Al2Ga3P4Sb [R3m] / DFT-HSE06 / calculated E_g (direct) 0.731 eV / hole effective mass (harmonic mean over directions) 0.221 m₀
ZnMg2O3 [P3m1], pressure: 3 GPa / DFT-HSE06 / calculated E_g (direct) 3.690 eV
AlGaScN3 [Imm2], -1% equibiaxial strain in (001) / DFT-HSE06 / calculated E_g (direct) 3.168 eV
GeSi10C [P3m1], -3% (0001) biaxial strain, out-of-plane dimension fixed / HSE12s / calculated E_g (direct) 0.150 eV / total energy per atom referenced to zero strain 28.00 meV per atom / average in-plane stress (σ_xx + σ_yy)/2 (tensile > 0) -8.556 GPa
AuNa4IBrCl [P2/m] / PBE0 / calculated E_g (direct) 3.524 eV
zinc-blende beryllium sulfide, ε_[001] = +1%, uniaxial / DFT-HSE06 / calculated E_g (direct) 6.887 eV
GeBi2Te4 [R-3m], ε_[1-100] = -1.5%, uniaxial / DFT-HSE06 / calculated E_g (direct) 1.057 eV; vs lab value: unstrained GeBi2Te4 (R-3m): band gap = 0.18 eV
ZnCdMg2Se4 [P-42m] / DSH / calculated E_g (direct) 3.292 eV